Calculated properties

arsenolite (As₄O₆)
functional: DFT-r2SCAN
formation energy: -1.26 eV per atom
experiment: formation enthalpy = -314 kcal/mol (octahedral, 298 K)

MnRhSi (P6̄2m)
functional: DFT-r2SCAN
magnetic moment: 1.33 μB per atom

Mo19O49 (P1)
functional: r2SCAN+U
remark: the magnetic order is undecided
largest atomic moment: 1.61 μB
magnetisation: 0.00 T
lead of parallel spins over the best other order: -15.1 meV per magnetic atom

ordered SrLaFe₄Ge₁.₅Si₂.₅ (P4mm), double counting: fixed, bands: pbesol, kelvin: 600
functional: PBEsol+DMFT at 600 K with a fixed double counting
magnetic ions' share of the states at the poorer edge of the gap by DMFT, taken as 0 if there is no gap or a wide band sets it: 0.00 %